First-principles data

Ti-substituted ZrO$_2$ (monoclinic, P21/c) with a Ti cation fraction of 6.25%, coherent with the (001) plane of the polar phase at -3% biaxial strain, in its own most stable orientation, one SQS supercell (Zr$_{30}$Ti$_2$O$_{64}$); r2SCAN+rVV10; mean q$_B$(Ti): 2.35 e; mean q$_B$(Zr): 2.67 e; mean q$_B$(O): -1.33 e
polar orthorhombic (Pca21) HfO$_2$ with Ti on 6.25% of the cation sites, coherent with the (001) plane of the polar phase at -2% biaxial strain, in its own most stable orientation, one SQS supercell (Hf$_{30}$Ti$_2$O$_{64}$); r2SCAN+rVV10; mean q$_B$(Ti): 2.36 e; mean q$_B$(Hf): 2.73 e; mean q$_B$(O): -1.35 e
Ti-doped tetragonal Hf$_{0.5}$Zr$_{0.5}$O$_2$ (P42/nmc) with 6.25% of the cation sites substituted, coherent with the (111) plane of the polar phase at 0% biaxial strain, in its own most stable orientation, one SQS supercell (Hf$_{15}$Zr$_{15}$Ti$_2$O$_{64}$); r2SCAN+rVV10; mean q$_B$(Ti): 2.34 e; mean q$_B$(Hf): 2.73 e; mean q$_B$(Zr): 2.70 e; mean q$_B$(O): -1.35 e